Q: What does r2SCAN + SOC give for Sr₂PbSnSe₄ (space group P2/m, monoclinic)?
A: The spin splitting ΔEVB is 0.00 meV, the valence-band spin-splitting coefficient α is 0.00 eV Å, the SOC-induced conduction-band spin splitting is 0.00 meV and the SOC-induced spin-splitting parameter α (conduction band) is 0.00 eV Å.

Q: What does r2SCAN + SOC give for Ba3SrNb2O9 (space group P63/mmc)?
A: The spin splitting ΔEVB is 0.00 meV, the valence-band spin-splitting coefficient α is 0.00 eV Å, the SOC-induced conduction-band spin splitting is 0.00 meV and the SOC-induced spin-splitting parameter α (conduction band) is 0.00 eV Å.

Task: estimate the r2SCAN + SOC result for C₁₃H₂₂O₅ (space group P1̄, triclinic).
Answer: spin splitting ΔEVB 0.00 meV, valence-band spin-splitting coefficient α 0.00 eV Å, SOC-induced conduction-band spin splitting 0.00 meV and SOC-induced spin-splitting parameter α (conduction band) 0.00 eV Å

Q: What does r2SCAN + SOC give for AgTi2(AsO4)3 (space group R-3c)?
A: The spin splitting ΔEVB is 0.00 meV, the valence-band spin-splitting coefficient α is 0.00 eV Å, the SOC-induced conduction-band spin splitting is 0.00 meV and the SOC-induced spin-splitting parameter α (conduction band) is 0.00 eV Å.

Task: estimate the r2SCAN + SOC result for TiP₄O₁₂ (space group C2/c, monoclinic).
Answer: spin splitting ΔEVB 0.00 meV, valence-band spin-splitting coefficient α 0.00 eV Å, SOC-induced conduction-band spin splitting 0.00 meV and SOC-induced spin-splitting parameter α (conduction band) 0.00 eV Å

Q: What does r2SCAN + SOC give for silver tantalate (space group R3̄c, rhombohedral)?
A: The spin splitting ΔEVB is 0.00 meV, the valence-band spin-splitting coefficient α is 0.00 eV Å, the SOC-induced conduction-band spin splitting is 0.00 meV and the SOC-induced spin-splitting parameter α (conduction band) is 0.00 eV Å.

Task: estimate the r2SCAN + SOC result for YSbO₃ (space group R3m, rhombohedral).
Answer: spin splitting ΔEVB 9 meV, SOC-induced conduction-band spin splitting 5 meV and SOC-induced spin-splitting parameter α (conduction band) 0.18 eV Å

Task: estimate the r2SCAN + SOC result for hydroboracite (CaMgB₆O₈(OH)₆·3H₂O).
Answer: spin splitting ΔEVB 0.00 meV, valence-band spin-splitting coefficient α 0.00 eV Å, SOC-induced conduction-band spin splitting 0.00 meV and SOC-induced spin-splitting parameter α (conduction band) 0.00 eV Å

Task: estimate the r2SCAN + SOC result for C₆H₄N₈O₃ (space group C2/c, monoclinic).
Answer: spin splitting ΔEVB 0.00 meV, valence-band spin-splitting coefficient α 0.00 eV Å, SOC-induced conduction-band spin splitting 0.00 meV and SOC-induced spin-splitting parameter α (conduction band) 0.00 eV Å

Q: What does r2SCAN + SOC give for Cs₄AgAuP₂ (space group C2/m, monoclinic)?
A: The spin splitting ΔEVB is 0.00 meV, the valence-band spin-splitting coefficient α is 0.00 eV Å, the SOC-induced conduction-band spin splitting is 0.00 meV and the SOC-induced spin-splitting parameter α (conduction band) is 0.00 eV Å.

Q: What does r2SCAN + SOC give for Ca₂LaPaN₄ (space group P2/m, monoclinic)?
A: The spin splitting ΔEVB is 0.00 meV, the valence-band spin-splitting coefficient α is 0.00 eV Å, the SOC-induced conduction-band spin splitting is 0.00 meV and the SOC-induced spin-splitting parameter α (conduction band) is 0.00 eV Å.

Task: estimate the r2SCAN + SOC result for aluminum oxide (space group Pm, monoclinic).
Answer: spin splitting ΔEVB 1 meV and SOC-induced conduction-band spin splitting 0.00 meV

Q: What does r2SCAN + SOC give for K₂BaSbF (space group P4/mmm, tetragonal)?
A: The spin splitting ΔEVB is 0.00 meV, the valence-band spin-splitting coefficient α is 0.00 eV Å, the SOC-induced conduction-band spin splitting is 0.00 meV and the SOC-induced spin-splitting parameter α (conduction band) is 0.00 eV Å.

Task: estimate the r2SCAN + SOC result for Fr2KLuCl6 (space group Fm-3m).
Answer: spin splitting ΔEVB 0.00 meV, valence-band spin-splitting coefficient α 0.00 eV Å, SOC-induced conduction-band spin splitting 0.00 meV and SOC-induced spin-splitting parameter α (conduction band) 0.00 eV Å

Q: What does r2SCAN + SOC give for NaPb₂GaBr₆ (space group R3, rhombohedral)?
A: The spin splitting ΔEVB is 0.00 meV, the valence-band spin-splitting coefficient α is 0.08 eV Å, the SOC-induced conduction-band spin splitting is 150 meV and the SOC-induced spin-splitting parameter α (conduction band) is 1.1 eV Å.

Q: What does r2SCAN + SOC give for Ni₂PtS₆ (space group C2/m, monoclinic)?
A: The spin splitting ΔEVB is 0.00 meV, the valence-band spin-splitting coefficient α is 0.00 eV Å, the SOC-induced conduction-band spin splitting is 0.00 meV and the SOC-induced spin-splitting parameter α (conduction band) is 0.00 eV Å.

Q: What does r2SCAN + SOC give for CaHAsO₄ (space group P2/c, monoclinic)?
A: The spin splitting ΔEVB is 0.00 meV, the valence-band spin-splitting coefficient α is 0.00 eV Å, the SOC-induced conduction-band spin splitting is 0.00 meV and the SOC-induced spin-splitting parameter α (conduction band) is 0.00 eV Å.

Task: estimate the r2SCAN + SOC result for Ra₂MgF₆ (space group I4/mmm, tetragonal).
Answer: spin splitting ΔEVB 0.00 meV, valence-band spin-splitting coefficient α 0.00 eV Å, SOC-induced conduction-band spin splitting 0.00 meV and SOC-induced spin-splitting parameter α (conduction band) 0.00 eV Å

Q: What does r2SCAN + SOC give for KTe₂O₆ (space group C2/m, monoclinic)?
A: The spin splitting ΔEVB is 0.00 meV, the valence-band spin-splitting coefficient α is 0.00 eV Å, the SOC-induced conduction-band spin splitting is 0.00 meV and the SOC-induced spin-splitting parameter α (conduction band) is 0.00 eV Å.

Task: estimate the r2SCAN + SOC result for Ca₂NAt (space group P6₃/mmc, hexagonal).
Answer: spin splitting ΔEVB 0.00 meV, valence-band spin-splitting coefficient α 0.00 eV Å, SOC-induced conduction-band spin splitting 0.00 meV and SOC-induced spin-splitting parameter α (conduction band) 0.00 eV Å

Q: What does r2SCAN + SOC give for Tl₂SrHgBr₆ (space group R3, rhombohedral)?
A: The spin splitting ΔEVB is 91 meV and the SOC-induced conduction-band spin splitting is 0.00 meV.

Q: What does r2SCAN + SOC give for Ba₃Zn₅In₂O₁₁ (space group F4̄3m, cubic)?
A: The spin splitting ΔEVB is 0.00 meV and the SOC-induced conduction-band spin splitting is 0.00 meV.

Task: estimate the r2SCAN + SOC result for Cu₄(NH₃)(CN₂)₂ (space group P6₃mc, hexagonal).
Answer: spin splitting ΔEVB 0.00 meV, valence-band spin-splitting coefficient α 0.08 eV Å and SOC-induced conduction-band spin splitting 5 meV

Q: What does r2SCAN + SOC give for C₉H₁₃FN₆O₃ (space group P1̄, triclinic)?
A: The spin splitting ΔEVB is 0.00 meV, the valence-band spin-splitting coefficient α is 0.00 eV Å, the SOC-induced conduction-band spin splitting is 0.00 meV and the SOC-induced spin-splitting parameter α (conduction band) is 0.00 eV Å.

Q: What does r2SCAN + SOC give for Na2SnO3 (space group C2/c)?
A: The spin splitting ΔEVB is 0.00 meV, the valence-band spin-splitting coefficient α is 0.00 eV Å, the SOC-induced conduction-band spin splitting is 0.00 meV and the SOC-induced spin-splitting parameter α (conduction band) is 0.00 eV Å.

Q: What does r2SCAN + SOC give for Ba₃SrS₄ (space group P4/mmm, tetragonal)?
A: The spin splitting ΔEVB is 0.00 meV, the valence-band spin-splitting coefficient α is 0.00 eV Å, the SOC-induced conduction-band spin splitting is 0.00 meV and the SOC-induced spin-splitting parameter α (conduction band) is 0.00 eV Å.

Task: estimate the r2SCAN + SOC result for P21/c clinopyroxene LiScSi₂O₆.
Answer: spin splitting ΔEVB 0.00 meV, valence-band spin-splitting coefficient α 0.00 eV Å, SOC-induced conduction-band spin splitting 0.00 meV and SOC-induced spin-splitting parameter α (conduction band) 0.00 eV Å

Task: estimate the r2SCAN + SOC result for CsF·2H₂O (space group Pmc2₁, orthorhombic).
Answer: spin splitting ΔEVB 11 meV, valence-band spin-splitting coefficient α 0.06 eV Å and SOC-induced conduction-band spin splitting 0.00 meV

Q: What does r2SCAN + SOC give for C₁₆H₁₁BrO₂ (space group P1̄, triclinic)?
A: The spin splitting ΔEVB is 0.00 meV, the valence-band spin-splitting coefficient α is 0.00 eV Å, the SOC-induced conduction-band spin splitting is 0.00 meV and the SOC-induced spin-splitting parameter α (conduction band) is 0.00 eV Å.

Q: What does r2SCAN + SOC give for Sr₆Se₅ (space group C2/m, monoclinic)?
A: The spin splitting ΔEVB is 0.00 meV, the valence-band spin-splitting coefficient α is 0.00 eV Å, the SOC-induced conduction-band spin splitting is 0.00 meV and the SOC-induced spin-splitting parameter α (conduction band) is 0.00 eV Å.

Q: What does r2SCAN + SOC give for Cu₂HgSiTe₃Se (space group Cm, monoclinic)?
A: The spin splitting ΔEVB is 16 meV, the valence-band spin-splitting coefficient α is 1.0 eV Å, the SOC-induced conduction-band spin splitting is 16 meV and the SOC-induced spin-splitting parameter α (conduction band) is 0.97 eV Å.

Task: estimate the r2SCAN + SOC result for Cs₂(O₂)F₆ (space group P1, triclinic).
Answer: spin splitting ΔEVB 0.00 meV and SOC-induced conduction-band spin splitting 0.00 meV